Within PBEsol, HfNiCuAl intermetallic in No. 216 is found to have a density of states within about 0.2 eV of the Fermi level of 0.437 states/eV per atom, a mean Fermi velocity of 4.187 10⁵ m/s, a shear modulus (Hill average) of 55.30 GPa, a Young's modulus (Hill average) of 148.9 GPa, an elastic constant C11 of 211.0 GPa and an elastic constant C12 of 136.7 GPa.

Within r2SCAN+SOC, the scandium silver copper boride Sc2Ag4Cu2B in No. 139 (lattice fixed to that of Sc2Rh4Cu2B) is found to have a density of states within about 0.2 eV of the Fermi level of 0.628 states/eV per atom.